BP (F-43m) with Ge on 3.12% of the P sites (1.3×10²¹ cm⁻³), periodic array of neutral dopants, at the undoped r2SCAN lattice, no spin-orbit coupling
functional: TASK on r2SCAN geometries
remark: the same calculation in HSE06 missed its lab check
optical effective mass (undoped host with as many holes in rigid bands): 0.374 m_e
unscreened plasma energy (undoped host with as many holes in rigid bands): 2.22 eV

P-4m2 phase of Si₃Ge with arsenic substituted for 1.04% of its silicon atoms (3.8×10²⁰ dopants per cm³), ordered alloy, periodic array of neutral dopants, site beside 2 Si and 2 Ge, at the undoped r2SCAN lattice, site symmetry mm2, no spin-orbit coupling
functional: DFT-r2SCAN
remark: the same calculation in HSE06 missed its lab check; another form is close in energy, and other methods may prefer it; the sampled k-points may miss some valleys
optical effective mass (undoped host with as many electrons in jellium): 0.432 m_e
unscreened plasma energy (undoped host with as many electrons in jellium): 1.10 eV

antimony-doped 2H-MoTe₂ (P63/mmc) at a doping level of 5.4×10²⁰ atoms/cm³ (2.08% Te-site substitution), bulk layered crystal, periodic array of neutral dopants, at the undoped r2SCAN+rVV10 lattice, no spin-orbit coupling
functional: LAK on r2SCAN+rVV10 geometries
remark: the same calculation in HSE06 missed its lab check; the sampled k-points may miss some valleys
optical effective mass (undoped host with as many holes in jellium): 1.18 m_e
unscreened plasma energy (undoped host with as many holes in jellium): 0.794 eV

magnesium-doped AlP (F-43m) with a dopant concentration of 7.6×10²⁰ atoms/cm³ (3.12% of the aluminum replaced), periodic array of neutral dopants, at the undoped r2SCAN lattice, no spin-orbit coupling
functional: LAK on r2SCAN geometries
remark: the same calculation in HSE06 missed its lab check
optical effective mass (undoped host with as many holes in rigid bands): 0.671 m_e
unscreened plasma energy (undoped host with as many holes in rigid bands): 1.25 eV

heavily zinc-doped InAlP₂ (P-4m2) with 12.5% indium-site substitution (1.4×10²¹ cm⁻³), ordered alloy, periodic array of neutral dopants, at the undoped r2SCAN lattice, no spin-orbit coupling
functional: DFT-r2SCAN
remark: the same calculation in HSE06 missed its lab check
optical effective mass (undoped host with as many holes in rigid bands): 0.694 m_e
unscreened plasma energy (undoped host with as many holes in rigid bands): 1.64 eV

Be_B-doped cubic BN (F-43m) at 6.25% B-site occupancy (5.3×10^21 cm^-3), periodic array of neutral dopants, at the undoped r2SCAN lattice, no spin-orbit coupling
functional: TASK on r2SCAN geometries
remark: the same calculation in HSE06 missed its lab check
optical effective mass (undoped host with as many holes in rigid bands): 0.723 m_e
unscreened plasma energy (undoped host with as many holes in rigid bands): 3.18 eV

germanium-doped AlP (F-43m) with a dopant concentration of 7.6×10²⁰ atoms/cm³ (3.12% of the aluminum replaced), periodic array of neutral dopants, at the undoped r2SCAN lattice, no spin-orbit coupling
functional: LAK on r2SCAN geometries
remark: the same calculation in HSE06 missed its lab check; dopant states pin the Fermi level, so the carrier count is an estimate
optical effective mass (undoped host with as many electrons in rigid bands): 0.390 m_e
unscreened plasma energy (undoped host with as many electrons in rigid bands): 0.803 eV

C_N-doped cubic BN (F-43m) at 3.12% N-site occupancy (2.7×10^21 cm^-3), periodic array of neutral dopants, at the undoped r2SCAN lattice, site symmetry -43m, no spin-orbit coupling
functional: LAK on r2SCAN geometries
remark: the same calculation in HSE06 missed its lab check; another form is close in energy, and other methods may prefer it
optical effective mass (undoped host with as many holes in rigid bands): 0.718 m_e
unscreened plasma energy (undoped host with as many holes in rigid bands): 2.26 eV

2H-MoTe2 (P63/mmc) with V on 2% of the Mo sites (2.6×10²⁰ cm⁻³), bulk layered crystal, periodic array of neutral dopants, at the undoped r2SCAN+rVV10 lattice, no spin-orbit coupling
functional: r2SCAN on r2SCAN+rVV10 geometries
remark: the same calculation in HSE06 missed its lab check
optical effective mass (undoped host with as many holes in rigid bands): 1.30 m_e
unscreened plasma energy (undoped host with as many holes in rigid bands): 0.524 eV

heavily cadmium-doped InAlP₂ (P-4m2) with 12.5% aluminum-site substitution (1.4×10²¹ cm⁻³), ordered alloy, periodic array of neutral dopants, at the undoped r2SCAN lattice, no spin-orbit coupling
functional: DFT-r2SCAN
remark: the same calculation in HSE06 missed its lab check
optical effective mass (undoped host with as many holes in rigid bands): 0.694 m_e
unscreened plasma energy (undoped host with as many holes in rigid bands): 1.64 eV

GaP (F-43m) with Si on 6.25% of the Ga sites (1.5×10²¹ cm⁻³), periodic array of neutral dopants, at the undoped r2SCAN lattice, no spin-orbit coupling
functional: DFT-r2SCAN
remark: the same calculation in HSE06 missed its lab check
optical effective mass (undoped host with as many electrons in rigid bands): 0.402 m_e
unscreened plasma energy (undoped host with as many electrons in rigid bands): 2.30 eV

diamond (Fd-3m) with 3.12% of the C atoms replaced by B (5.5×10²¹ cm⁻³), periodic array of neutral dopants, at the undoped r2SCAN lattice, no spin-orbit coupling
functional: LAK on r2SCAN geometries
remark: the same calculation in HSE06 missed its lab check
optical effective mass (undoped host with as many holes in rigid bands): 0.548 m_e
unscreened plasma energy (undoped host with as many holes in rigid bands): 3.74 eV

AlSb (F-43m) with C on 6.25% of the Sb sites (1.1×10²¹ cm⁻³), periodic array of neutral dopants, at the undoped r2SCAN+rVV10 lattice, no spin-orbit coupling
functional: DFT-r2SCAN
remark: the same calculation in HSE06 missed its lab check
optical effective mass (undoped host with as many holes in rigid bands): 0.443 m_e
unscreened plasma energy (undoped host with as many holes in rigid bands): 1.83 eV

P-4m2 phase of InAlP₂ with zinc substituted for 6.25% of its indium atoms (6.8×10²⁰ dopants per cm³), ordered alloy, periodic array of neutral dopants, at the undoped r2SCAN lattice, no spin-orbit coupling
functional: DFT-r2SCAN
remark: the same calculation in HSE06 missed its lab check
optical effective mass (undoped host with as many holes in rigid bands): 0.661 m_e
unscreened plasma energy (undoped host with as many holes in rigid bands): 1.19 eV

silicon-doped GaP (F-43m) with a dopant concentration of 7.7×10²⁰ atoms/cm³ (3.12% of the gallium replaced), periodic array of neutral dopants, at the undoped r2SCAN lattice, no spin-orbit coupling
functional: TASK on r2SCAN geometries
remark: the same calculation in HSE06 missed its lab check
optical effective mass (undoped host with as many electrons in rigid bands): 0.402 m_e
unscreened plasma energy (undoped host with as many electrons in rigid bands): 1.63 eV

Ge-substituted BP (F-43m, B-site dopant fraction 6.25%, dopant concentration 2.7×10²¹ cm⁻³), periodic array of neutral dopants, at the undoped r2SCAN lattice, no spin-orbit coupling
functional: DFT-r2SCAN
remark: the same calculation in HSE06 missed its lab check
optical effective mass (undoped host with as many electrons in rigid bands): 0.443 m_e
unscreened plasma energy (undoped host with as many electrons in rigid bands): 2.89 eV